Simulation summary

MgHfN2 [I41/amd] by HSE06 → calculated E_g (direct) 1.805 eV